Simulation summary

| crystal | symmetry | system | theory | result |
|---|---|---|---|---|
| ZrCaGe2Si2 | Imm2 | - | PET-OMAD-S (machine-learned potential) | atomic volume 19.5 A^3/atom |
| Ga2SeS | P-6m2 | -1.2% biaxial strain in the (0001) plane | HSE06@PBE | calculated minimum direct band gap 2.324 eV |
| GaInSe3 | R32 | with the lattice vectors of InGaS3 | r²SCAN | second-order elastic constant C33 177.2 GPa; second-order elastic constant C44 22.43 GPa; Hill-averaged Poisson ratio 0.406; polycrystalline P-wave velocity 5.036 km s⁻¹; S-wave velocity of the polycrystalline material 2.004 km s⁻¹; Debye temperature derived from elastic moduli 248.1 K |
| TaNb3N4 | Pmm2 | - | PET-OMat-S (machine-learned potential) | Voigt–Reuss–Hill shear modulus 216.9 GPa; Hill Young's modulus EH 532.2 GPa; Hill-averaged Poisson ratio 0.227; polycrystalline P-wave velocity 7.967 km s⁻¹; S-wave velocity of the polycrystalline material 4.737 km s⁻¹; Debye temperature derived from elastic moduli 700.6 K |
| Mn3MgLi2O8 | R-3m | - | GGA-PBE | enthalpy of formation -2.01 eV per atom |
| WRu | P-6m2 | - | GGA-PBE | lowest zone-centre optic mode frequency (negative when imaginary) 115.7 cm-1 |
| GaP | R-3m | +3.6% (0001) biaxial strain, out-of-plane dimension fixed | r²SCAN | strain energy 29.41 meV/atom; mean in-plane stress σ∥ (positive = tensile) 6.090 GPa |
| BiAsPI | P3m1 | at p = 2 GPa | PBEsol+D3 | electronic DOS in a window of about ±0.4 eV centered on the Fermi energy 0.357 states/eV per atom |